DFT results

According to r2SCAN meta-GGA, substitutional gallium on the germanium site (next to 6 Pd and 3 Pt) in PdPtGe in P31m, #157 (on 1 of 9 sublattice sites) has a substitutional energy of -0.35 eV.

According to PET-OMat-S (machine-learned potential), TiPdAu2 in Pmmn has a volume per atom of 16.4 Å3/atom.

At the GGA-PBEsol level, YCuOSe in P4/nmm, #129 shows a conduction-band effective mass of 0.23 mₑ.

At the r2SCAN meta-GGA level, the (11-20) surface of SrCuP in P-6m2 (14.1 Å film) shows a mean NN distance of 2.540 Å, a slab thickness between the outermost nuclei of 12.41 Å and a minimum atomic pair distance r$_{min}$ of 2.215 Å.